{"formula": "MnP-type NiSi", "sg": "No. 62", "case": "+3% (001) biaxial strain", "xc": "PBEsol", "DOS near E_F (about ±0.2 eV) [states/eV per atom]": 0.234, "strain-induced change in total energy [meV atom⁻¹]": 18.84, "direction-averaged in-plane stress σ_ip (positive for tension) [GPa]": 8.223}
{"formula": "orthorhombic GeNb3C3Sn", "sg": "No. 25", "case": "+0.5% (001) biaxial strain", "xc": "HSE12s", "DOS near E_F (about ±0.2 eV) [states/eV per atom]": 0.383}
{"formula": "trigonal NbWHfC3", "sg": "No. 156", "xc": "PBEsol", "DOS near E_F (about ±0.2 eV) [states/eV per atom]": 0.467, "G_VRH [GPa]": 61.56, "E_VRH [GPa]": 168.7, "elastic stiffness constant C11 [GPa]": 301.1, "elastic stiffness constant C12 [GPa]": 177.3, "elastic stiffness constant C13 [GPa]": 170.3}
{"formula": "tetragonal TiAu2", "sg": "No. 139", "xc": "PBEsol+SOC", "DOS near E_F (about ±0.2 eV) [states/eV per atom]": 0.637, "maximum local spin moment [μ_B]": 0.257, "maximum absolute local orbital moment [μ_B]": 0.049}
{"formula": "BaCrNiAs2", "sg": "I-4m2", "case": "at 4 GPa", "xc": "r2SCAN", "remark": "doubtful", "DOS near E_F (about ±0.2 eV) [states/eV per atom]": 0.304, "spin polarisation near the Fermi level [%]": 94.82, "maximum local spin moment [μ_B]": 2.751}
{"formula": "hexagonal WCu2", "sg": "No. 191", "case": "fixed TiCu2 cell", "xc": "r2SCAN", "DOS near E_F (about ±0.2 eV) [states/eV per atom]": 0.907, "basal-plane Drude plasma energy ħω_p [eV]": 4.108, "ρ × λ (directional average) [10⁻¹⁶ Ω m²]": 8.486, "basal-plane ρλ [10⁻¹⁶ Ω m²]": 10.30, "product of resistivity and electron mean free path along the c direction [10⁻¹⁶ Ω m²]": 6.278}
{"formula": "trigonal AuB", "sg": "No. 164", "xc": "LAK", "DOS near E_F (about ±0.2 eV) [states/eV per atom]": 0.335, "⟨v_F⟩ [10⁵ m/s]": 8.710}
{"formula": "trigonal InGaTe", "sg": "No. 156", "case": "-1% strain applied along the [0001] axis", "xc": "r2SCAN", "DOS near E_F (about ±0.2 eV) [states/eV per atom]": 0.299, "⟨v_F⟩ [10⁵ m/s]": 7.931, "strain-induced change in total energy [meV atom⁻¹]": 0.298, "uniaxial stress (+ tensile, − compressive) [GPa]": -0.297}
{"formula": "tetragonal V2Mn", "sg": "No. 139", "case": "-1.5% (110) biaxial strain", "xc": "PBEsol", "DOS near E_F (about ±0.2 eV) [states/eV per atom]": 0.476, "⟨v_F⟩ [10⁵ m/s]": 5.395, "strain-induced change in total energy [meV atom⁻¹]": 6.324, "direction-averaged in-plane stress σ_ip (positive for tension) [GPa]": -5.956}
{"formula": "NiAs-type AlP", "sg": "P63/mmc", "case": "at 8 GPa", "xc": "PBEsol", "DOS near E_F (about ±0.2 eV) [states/eV per atom]": 0.169, "⟨v_F⟩ [10⁵ m/s]": 5.836}
{"formula": "orthorhombic ScGe2", "sg": "No. 63", "xc": "r2SCAN", "DOS near E_F (about ±0.2 eV) [states/eV per atom]": 0.382}
{"formula": "trigonal Mo4W5", "sg": "No. 164", "case": "fixed Ta4W5 cell", "xc": "LDA", "DOS near E_F (about ±0.2 eV) [states/eV per atom]": 0.563}
{"formula": "PdNiGe", "sg": "P4/nmm", "case": "+1% uniaxial strain along [001]", "xc": "r2SCAN", "DOS near E_F (about ±0.2 eV) [states/eV per atom]": 0.167, "direction-averaged ω_p [eV]": 3.339, "basal-plane Drude plasma energy ħω_p [eV]": 3.381, "bare c-axis plasma frequency ω_p,c [eV]": 3.253, "ρ × λ (directional average) [10⁻¹⁶ Ω m²]": 28.28, "basal-plane ρλ [10⁻¹⁶ Ω m²]": 26.64}
{"formula": "Ni3Sb", "sg": "Pm-3m", "xc": "HSE06", "DOS near E_F (about ±0.2 eV) [states/eV per atom]": 0.660, "⟨v_F⟩ [10⁵ m/s]": 4.066}
{"formula": "tetragonal Fe3Ir4Ga", "sg": "No. 123", "xc": "PBEsol", "DOS near E_F (about ±0.2 eV) [states/eV per atom]": 0.998, "spin polarisation near the Fermi level [%]": -25.42, "G_VRH [GPa]": 75.86, "E_VRH [GPa]": 205.9, "elastic stiffness constant C11 [GPa]": 383.7, "elastic stiffness constant C12 [GPa]": 108.2}
{"formula": "orthorhombic ZrTiW", "sg": "No. 74", "xc": "SCAN", "DOS near E_F (about ±0.2 eV) [states/eV per atom]": 1.356}
{"formula": "hexagonal ZrP2", "sg": "No. 191", "xc": "LDA", "DOS near E_F (about ±0.2 eV) [states/eV per atom]": 0.591, "⟨v_F⟩ [10⁵ m/s]": 6.986}
{"formula": "tetragonal ScSi2", "sg": "No. 141", "case": "fixed YSi2 cell", "xc": "LDA", "DOS near E_F (about ±0.2 eV) [states/eV per atom]": 0.505}
{"formula": "Sr3MgN", "sg": "Pm-3m", "xc": "optB88-vdW", "DOS near E_F (about ±0.2 eV) [states/eV per atom]": 0.782}
{"formula": "hexagonal YCuIn", "sg": "No. 194", "xc": "PBEsol", "DOS near E_F (about ±0.2 eV) [states/eV per atom]": 0.631, "G_VRH [GPa]": 43.35, "E_VRH [GPa]": 110.0, "elastic stiffness constant C11 [GPa]": 158.3, "elastic stiffness constant C12 [GPa]": 67.80, "elastic stiffness constant C13 [GPa]": 51.46}
{"formula": "tetragonal MoPt4", "sg": "No. 87", "case": "+0.5% (001) biaxial strain", "xc": "HSE06", "DOS near E_F (about ±0.2 eV) [states/eV per atom]": 0.643, "strain-induced change in total energy [meV atom⁻¹]": 0.794, "direction-averaged in-plane stress σ_ip (positive for tension) [GPa]": 1.792}
{"formula": "monoclinic CrPt2Ni2", "sg": "No. 12", "case": "fixed WPt2Ni2 cell", "xc": "PBEsol", "DOS near E_F (about ±0.2 eV) [states/eV per atom]": 1.342, "spin polarisation near the Fermi level [%]": 31.47, "maximum local spin moment [μ_B]": 1.433}
{"formula": "tetragonal Sc3ZnAl2", "sg": "No. 123", "case": "under biaxial strain of +3% in the (110) plane, other dimensions fixed", "xc": "SCAN+rVV10", "DOS near E_F (about ±0.2 eV) [states/eV per atom]": 0.533, "strain-induced change in total energy [meV atom⁻¹]": 16.50, "direction-averaged in-plane stress σ_ip (positive for tension) [GPa]": 5.275}
{"formula": "NbSi3CGe3", "sg": "Pmm2", "xc": "HSE06", "DOS near E_F (about ±0.2 eV) [states/eV per atom]": 0.306}
{"formula": "orthorhombic GaAl2P3", "sg": "No. 71", "xc": "PBEsol", "DOS near E_F (about ±0.2 eV) [states/eV per atom]": 0.430}
{"formula": "Ta2V3Nb", "sg": "R-3m", "xc": "OFR2", "DOS near E_F (about ±0.2 eV) [states/eV per atom]": 1.173}
{"formula": "trigonal IrPt2", "sg": "No. 164", "xc": "HSE06", "DOS near E_F (about ±0.2 eV) [states/eV per atom]": 1.049, "⟨v_F⟩ [10⁵ m/s]": 5.299}
{"formula": "hexagonal ScMoC2", "sg": "No. 194", "xc": "r²SCAN+SOC", "DOS near E_F (about ±0.2 eV) [states/eV per atom]": 0.624}
{"formula": "B1 ScN", "xc": "WC", "DOS near E_F (about ±0.2 eV) [states/eV per atom]": 0.028}
{"formula": "cubic VNb3", "sg": "No. 225", "case": "fixed TiNb3 cell", "xc": "OFR2", "DOS near E_F (about ±0.2 eV) [states/eV per atom]": 1.652, "⟨v_F⟩ [10⁵ m/s]": 4.236}
{"formula": "orthorhombic MgScPt", "sg": "No. 63", "case": "-1.5% (001) biaxial strain", "xc": "MN12-SX", "DOS near E_F (about ±0.2 eV) [states/eV per atom]": 0.464}
{"formula": "orthorhombic Zr3Sn", "sg": "No. 59", "xc": "PBEsol", "DOS near E_F (about ±0.2 eV) [states/eV per atom]": 0.847}